Computed values

[DFT (PBEsol)] InSrBa2N in P4/mmm: mean atomic volume = 31 Å³/atom
[DFT (PBEsol)] ZnIrTi4 in P4/mmm: mean atomic volume = 15 Å³/atom